First-principles data

Task: estimate the r2SCAN result for La$_{28}$Pd$_{11}$As (lanthanum palladium arsenide) [Cm] (remark: the magnetic order is undecided).
Answer: magnetic moment per atom 0.05 Bohr magnetons per atom

Task: estimate the r2SCAN+rVV10 result for Zn(C2H7ON4)(PO4) [P21/c].
Answer: magnetic moment per atom 0.00 Bohr magnetons per atom

Task: estimate the the study of a defect (r2SCAN, against HSE06's band edges, with one trapped carrier's self-interaction removed) result for a Na interstitial defect in BaTiO$_{3}$ (barium titanium oxide) [Amm2].
Answer: defect formation energy at mid-gap under the most favorable growth conditions 1.86 eV and energy to form the interstitial from its elemental reservoir at a mid-gap Fermi level 1.86 eV

Q: What does r2SCAN give for NbO2 [P21/c]?
A: The magnetic moment per atom is 0.00 Bohr magnetons per atom.